Within PBE0-D3(BJ)/SMD//B3LYP-D4 with no outer waters, the aqueous conversion of [HfCl(OH)3(H2O)2] (distorted octahedral, singlet) to [HfCl(OH)3(H2O)3] (capped octahedral, singlet) (balanced by liquid water) (remark: not checked against measurements) is found to have a Gibbs energy change under standard-state conditions at 25 °C of 29.9 kJ/mol.
the aqueous conversion of [Cu(NCS)(H2O)3] (distorted tetrahedral, singlet, ligand bound by 1 N) to [Cu(NCS)(H2O)] (linear, singlet, ligand bound by 1 N) (balanced by liquid water; ligand, in any protonation state: thiocyanate) was studied in LC-ωPBE-D3(BJ)/SMD//B3LYP-D4 with no outer waters (remark: not checked against measurements), where its Gibbs energy change under standard-state conditions at 25 °C equals -17.7 kJ/mol.
the aqueous conversion of [Zn(C4H4O5)(H2O)5] (octahedral, singlet, ligand bound by 1 carboxyl O, protonated at alcohol O) to [Zn(C4H4O5)(H2O)3] (octahedral, singlet, ligand bound by 1 alcohol OH and 2 carboxyl O, protonated at coordinated alcohol O) (balanced by liquid water; ligand, in any protonation state: L-malate) was studied in LC-ωPBE-D3(BJ)/SMD//B3LYP-D4 with no outer waters (remark: not checked against measurements), where its Gibbs energy change under standard-state conditions at 25 °C equals -19.0 kJ/mol.
Within r2SCAN-D4/SMD//B3LYP-D4 with no outer waters, the aqueous conversion of [MoO2(C2H4NO2)(C2H5NO2)(OH)] (distorted octahedral, singlet, ligand bound by 1 amine N and 2 carboxyl O, protonated at amine N) to [MoO2(C2H4NO2)2] (octahedral, singlet, ligand bound by 2 amine N and 2 carboxyl O) (balanced by liquid water; ligand, in any protonation state: glycinate) (remark: not checked against measurements) is found to have a Gibbs energy change under standard-state conditions at 25 °C of 23.1 kJ/mol.
Within PBE0-D3(BJ)/SMD//B3LYP-D4 with no outer waters, the aqueous conversion of [Ca(C5H7O2)(H2O)5]⁺ (pentagonal bipyramidal, singlet, ligand bound by 2 carbonyl O) to [Ca(C5H7O2)(H2O)6]⁺ (dodecahedral, singlet, ligand bound by 2 carbonyl O) (balanced by liquid water; ligand, in any protonation state: acetylacetonate) (remark: not checked against measurements) is found to have a Gibbs energy change under standard-state conditions at 25 °C of 15.1 kJ/mol.
the aqueous conversion of [Ga(HCO3)(OH)(H2O)4]⁺ (octahedral, singlet, ligand bound by 1 O, protonated at O) to [Ga(CO3)(H2O)4]⁺ (octahedral, singlet, ligand bound by 2 O) (balanced by liquid water; ligand, in any protonation state: carbonate) was studied in r2SCAN-D4/SMD//B3LYP-D4 with no outer waters (remark: not checked against measurements), where its Gibbs energy change under standard-state conditions at 25 °C equals 16.9 kJ/mol.
Within LC-ωPBE-D3(BJ)/SMD//B3LYP-D4 with no outer waters, the aqueous conversion of [Mn(NH3)(OH)(H2O)4]⁺ (octahedral, sextet) to [Mn(NH3)(OH)(H2O)3]⁺ (trigonal bipyramidal, sextet) (balanced by liquid water) (remark: not checked against measurements) is found to have a Gibbs energy change under standard-state conditions at 25 °C of -3.6 kJ/mol.
the aqueous conversion of [Mn(C3H4N2)(H2O)5]²⁺ (octahedral, sextet, ligand bound by 1 ring N, protonated at ring N) to [Mn(C3H4N2)(H2O)4]²⁺ (trigonal bipyramidal, sextet, ligand bound by 1 ring N, protonated at ring N) (balanced by liquid water; ligand, in any protonation state: imidazole) was studied in LC-ωPBE-D3(BJ)/SMD//B3LYP-D4 with no outer waters (remark: not checked against measurements), where its Gibbs energy change under standard-state conditions at 25 °C equals 5.0 kJ/mol.
the aqueous conversion of [Co(C4H4O6)(H2O)4]⁺ (octahedral, singlet, ligand bound by 1 alcohol O and 1 carboxyl O, protonated at alcohol O and carboxyl O) to [Co(C4H4O6)(H2O)3]⁺ (octahedral, singlet, ligand bound by 1 alcohol OH and 2 carboxyl O, protonated at alcohol O and coordinated alcohol O) (balanced by liquid water; ligand, in any protonation state: L-tartrate) was studied in ωB97M-V/SMD//B3LYP-D4 with no outer waters (remark: not checked against measurements), where its Gibbs energy change under standard-state conditions at 25 °C equals 13.5 kJ/mol.
the aqueous conversion of [Ta(O2)2(OH)2(H2O)]⁻ (distorted pentagonal bipyramidal, singlet, ligand bound by 4 O) to [Ta(O2)2(OH)2(H2O)2]⁻ (dodecahedral, singlet, ligand bound by 4 O) (balanced by liquid water; ligand, in any protonation state: peroxide) was studied in LC-ωPBE-D3(BJ)/SMD//B3LYP-D4 with no outer waters (remark: not checked against measurements), where its Gibbs energy change under standard-state conditions at 25 °C equals 28.0 kJ/mol.
the aqueous conversion of [CrF2(OH)2(H2O)2]⁻ (octahedral, quartet) to [CrF2(OH)2(H2O)]⁻ (square pyramidal, quartet) (balanced by liquid water) was studied in LC-ωPBE-D3(BJ)/SMD//B3LYP-D4 with no outer waters (remark: not checked against measurements), where its Gibbs energy change under standard-state conditions at 25 °C equals 23.1 kJ/mol.
Within r2SCAN-D4/SMD//B3LYP-D4 with no outer waters, the aqueous conversion of [In(C2O4)3]³⁻ (distorted octahedral, singlet, ligand bound by 6 carboxyl O) to [In(C2O4)3(H2O)]³⁻ (capped trigonal prismatic, singlet, ligand bound by 6 carboxyl O) (balanced by liquid water; ligand, in any protonation state: oxalate) (remark: not checked against measurements) is found to have a Gibbs energy change under standard-state conditions at 25 °C of 18.4 kJ/mol.
the aqueous conversion of [Cu(SO4)2(H2O)4]²⁻ (octahedral, doublet, ligand bound by 2 sulfuryl O) to [Cu(SO4)2(H2O)2]²⁻ (square pyramidal, doublet, ligand bound by 3 sulfuryl O) (balanced by liquid water; ligand, in any protonation state: sulfate) was studied in ωB97M-V/SMD//B3LYP-D4 with no outer waters (remark: not checked against measurements), where its Gibbs energy change under standard-state conditions at 25 °C equals -7.3 kJ/mol.
the aqueous conversion of [Y(NO3)(H2O)7]²⁺ (capped square antiprismatic, singlet, ligand bound by 2 O) to [Y(NO3)(H2O)6]²⁺ (square antiprismatic, singlet, ligand bound by 2 O) (balanced by liquid water; ligand, in any protonation state: nitrate) was studied in ωB97M-V/SMD//B3LYP-D4 with no outer waters (remark: not checked against measurements), where its Gibbs energy change under standard-state conditions at 25 °C equals -0.5 kJ/mol.
Within PBE0-D3(BJ)/SMD//B3LYP-D4 with no outer waters, the aqueous conversion of [Ni(P2O7)(H2O)4]²⁻ (octahedral, triplet, ligand bound by 2 phosphoryl O) to [Ni(P2O7)(H2O)5]²⁻ (octahedral, triplet, ligand bound by 1 phosphoryl O) (balanced by liquid water; ligand, in any protonation state: pyrophosphate) (remark: not checked against measurements) is found to have a Gibbs energy change under standard-state conditions at 25 °C of 24.8 kJ/mol.
Within LC-ωPBE-D3(BJ)/SMD//B3LYP-D4 with no outer waters, the aqueous conversion of [Cu(C2O4)2(H2O)]²⁻ (square pyramidal, doublet, ligand bound by 4 carboxyl O) to [Cu(C2O4)2(H2O)2]²⁻ (octahedral, doublet, ligand bound by 4 carboxyl O) (balanced by liquid water; ligand, in any protonation state: oxalate) (remark: not checked against measurements) is found to have a Gibbs energy change under standard-state conditions at 25 °C of 33.6 kJ/mol.
the aqueous conversion of [Sb(NO3)(OH)2(H2O)2] (distorted square pyramidal, singlet, ligand bound by 1 O) to [Sb(NO3)(OH)2] (trigonal pyramidal, singlet, ligand bound by 1 O) (balanced by liquid water; ligand, in any protonation state: nitrate) was studied in r2SCAN-D4/SMD//B3LYP-D4 with no outer waters (remark: not checked against measurements), where its Gibbs energy change under standard-state conditions at 25 °C equals -15.1 kJ/mol.
Within LC-ωPBE-D3(BJ)/SMD//B3LYP-D4 with no outer waters, the aqueous conversion of [Co(H2PO4)(H2O)5]²⁺ (octahedral, singlet, ligand bound by 1 phosphoryl O, protonated at phosphoryl O ×2) to [Co(H3PO4)(OH)(H2O)4]²⁺ (octahedral, quintet, ligand bound by 1 phosphoryl O, protonated at phosphoryl O ×3) (balanced by liquid water; ligand, in any protonation state: phosphate) (remark: not checked against measurements) is found to have a Gibbs energy change under standard-state conditions at 25 °C of 33.9 kJ/mol.
the aqueous conversion of [WO(HO2)(O2)2(H2O)]⁻ (distorted pentagonal bipyramidal, singlet, ligand bound by 5 O, protonated at O) to [WO(HO2)(O2)2]⁻ (pentagonal pyramidal, singlet, ligand bound by 5 O, protonated at O) (balanced by liquid water; ligand, in any protonation state: peroxide) was studied in r2SCAN-D4/SMD//B3LYP-D4 with no outer waters (remark: not checked against measurements; a structure keeps a stray imaginary mode), where its Gibbs energy change under standard-state conditions at 25 °C equals -0.3 kJ/mol.
Within PBE0-D3(BJ)/SMD//B3LYP-D4 with no outer waters, the aqueous conversion of [Fe(C2H8N2)2(H2O)2]³⁺ (octahedral, doublet, ligand bound by 4 amine N) to [Fe(C2H9N2)2(OH)2(H2O)2]³⁺ (octahedral, sextet, ligand bound by 2 amine N, protonated at amine N ×2) (balanced by liquid water; ligand, in any protonation state: ethylenediamine) (remark: not checked against measurements) is found to have a Gibbs energy change under standard-state conditions at 25 °C of -40.2 kJ/mol.
Within r2SCAN-D4/SMD//B3LYP-D4 with no outer waters, the aqueous conversion of [Mn(HO2)2(H2O)4] (octahedral, sextet, ligand bound by 2 O, protonated at O ×2) to [Mn(HO2)2(H2O)3] (trigonal bipyramidal, sextet, ligand bound by 2 O, protonated at O ×2) (balanced by liquid water; ligand, in any protonation state: peroxide) (remark: not checked against measurements) is found to have a Gibbs energy change under standard-state conditions at 25 °C of -1.0 kJ/mol.
the aqueous conversion of [Hf(C6H6O7)(H2O)5]²⁺ (dodecahedral, singlet, ligand bound by 1 alcohol OH and 2 carboxyl O, protonated at carboxyl O and coordinated alcohol O) to [Hf(C6H6O7)(H2O)5]²⁺ (square antiprismatic, singlet, ligand bound by 1 alcohol O and 2 carboxyl O, protonated at carboxyl O ×2) (ligand, in any protonation state: citrate) was studied in PBE0-D3(BJ)/SMD//B3LYP-D4 with no outer waters (remark: not checked against measurements), where its Gibbs energy change under standard-state conditions at 25 °C equals -3.6 kJ/mol.
the aqueous conversion of [B(C4H4O6)(OH)] (trigonal planar, singlet, ligand bound by 2 alcohol O, protonated at carboxyl O ×2) to [B(C4H4O6)(OH)(H2O)] (tetrahedral, singlet, ligand bound by 1 alcohol O and 1 carboxyl O, protonated at alcohol O and carboxyl O) (balanced by liquid water; ligand, in any protonation state: L-tartrate) was studied in PBE0-D3(BJ)/SMD//B3LYP-D4 with no outer waters (remark: not checked against measurements), where its Gibbs energy change under standard-state conditions at 25 °C equals 6.7 kJ/mol.
the aqueous conversion of [FeCl(OH)(H2O)4]⁺ (octahedral, sextet) to [FeCl(OH)(H2O)3]⁺ (trigonal bipyramidal, sextet) (balanced by liquid water) was studied in LC-ωPBE-D3(BJ)/SMD//B3LYP-D4 with no outer waters (remark: not checked against measurements), where its Gibbs energy change under standard-state conditions at 25 °C equals 6.2 kJ/mol.
the aqueous conversion of [MnCl(H2O)5]⁺ (octahedral, sextet) to [MnCl(H2O)4]⁺ (trigonal bipyramidal, sextet) (balanced by liquid water) was studied in PBE0-D3(BJ)/SMD//B3LYP-D4 with no outer waters (remark: not checked against measurements), where its Gibbs energy change under standard-state conditions at 25 °C equals 6.8 kJ/mol.
Within PBE0-D3(BJ)/SMD//B3LYP-D4 with no outer waters, the aqueous conversion of [RuO(HO2)(O2)(OH)(H2O)] (trigonal bipyramidal, triplet, ligand bound by 2 O, protonated at O) to [RuO(O2)2(H2O)3] (octahedral, triplet, ligand bound by 2 O) (balanced by liquid water; ligand, in any protonation state: peroxide) (remark: not checked against measurements; a ligand is largely a radical, so the oxidation state is only formal) is found to have a Gibbs energy change under standard-state conditions at 25 °C of 45.8 kJ/mol.
Within LC-ωPBE-D3(BJ)/SMD//B3LYP-D4 with no outer waters, the aqueous conversion of [Zr(C3H2O4)2(H2O)4] (square antiprismatic, singlet, ligand bound by 4 carboxyl O) to [Zr(C3H2O4)(C3H3O4)(OH)(H2O)3] (pentagonal bipyramidal, singlet, ligand bound by 3 carboxyl O, protonated at carboxyl O) (balanced by liquid water; ligand, in any protonation state: malonate) (remark: not checked against measurements) is found to have a Gibbs energy change under standard-state conditions at 25 °C of 9.4 kJ/mol.
the aqueous conversion of C5H8O2 (singlet, protonated at C) to C5H8O2 (singlet, closed by a hydrogen bond from an acidic OH to another of its oxygens, protonated at carbonyl O) (ligand, in any protonation state: acetylacetonate) was studied in r2SCAN-D4/SMD//B3LYP-D4 with no outer waters (remark: not checked against measurements), where its Gibbs energy change under standard-state conditions at 25 °C equals -13.5 kJ/mol.
Within ωB97M-V/SMD//B3LYP-D4 with no outer waters, the aqueous conversion of [Cu(C6H4O2)(OH)(H2O)]⁻ (square planar, doublet, ligand bound by 2 phenolic O) to [Cu(C6H4O2)(OH)]⁻ (T-shaped, doublet, ligand bound by 2 phenolic O) (balanced by liquid water; ligand, in any protonation state: catecholate) (remark: not checked against measurements) is found to have a Gibbs energy change under standard-state conditions at 25 °C of 22.4 kJ/mol.
Within LC-ωPBE-D3(BJ)/SMD//B3LYP-D4 with no outer waters, the aqueous conversion of [Pb(HPO4)(H2O)3] (distorted pyramidal, with the ion at the apex, singlet, ligand bound by 1 phosphoryl O, protonated at phosphoryl O) to [Pb(HPO4)(H2O)4] (square pyramidal, singlet, ligand bound by 1 phosphoryl O, protonated at phosphoryl O) (balanced by liquid water; ligand, in any protonation state: phosphate) (remark: not checked against measurements) is found to have a Gibbs energy change under standard-state conditions at 25 °C of 14.6 kJ/mol.
the formation of trigonal bipyramidal [VO2Cl(H2O)2] (singlet) from distorted octahedral [VO2Cl(H2O)3] (singlet) in water (balanced by liquid water) was studied in PBE0-D3(BJ)/SMD//B3LYP-D4 with no outer waters (remark: not checked against measurements), where its Gibbs energy change under standard-state conditions at 25 °C equals -1.6 kJ/mol.
Within LC-ωPBE-D3(BJ)/SMD//B3LYP-D4 with no outer waters, the aqueous conversion of [Mn(C2H7NO)(H2O)4]²⁺ (octahedral, sextet, ligand bound by 1 alcohol OH and 1 amine N, protonated at coordinated alcohol O) to [Mn(C2H7NO)(H2O)3]²⁺ (trigonal bipyramidal, sextet, ligand bound by 1 alcohol OH and 1 amine N, protonated at coordinated alcohol O) (balanced by liquid water; ligand, in any protonation state: ethanolamine) (remark: not checked against measurements) is found to have a Gibbs energy change under standard-state conditions at 25 °C of 10.1 kJ/mol.